{"formula": "Cu (copper)", "sg": "Fm-3m, cubic", "case": "pair of carbon and hydrogen interstitials, 108-site cell, d(C–H) = 3.63 Å, 1 host neighbor in common, CN(C–Cu) = 6, CN(H–Cu) = 6", "xc": "DFT-r2SCAN", "change in the relaxation volume on pairing [Å³]": 0.1, "largest displacement of a host atom [Å]": 0.15, "Bader charge of C [e]": -0.94, "shortest C-Cu distance [Å]": 1.89, "Bader charge of H [e]": -0.28, "shortest H-Cu distance [Å]": 1.73}